[r2SCAN] LaGaAl3 (I4mm, #107): real part of the dielectric constant at a wavelength of 633 nm = -4.4, imaginary permittivity ε″ at 633 nm = 25
[r2SCAN] Mn11Si5 (Pm-3m): L* = 72, CIELAB a* = 2, CIE b* = -6, CIELAB chroma C* = 7